Calculated properties

DFT-PBEsol gives a (311)-oriented gamma′-TaCo₃ surface (4.3 Å film) an E_surf of 3.23 J/m2. DFT-r2SCAN gives a (101)-oriented tetragonal Y₅Ru₄Ni surface (P4/mmm) (6.6 Å film) an E_surf of 1.88 J/m2.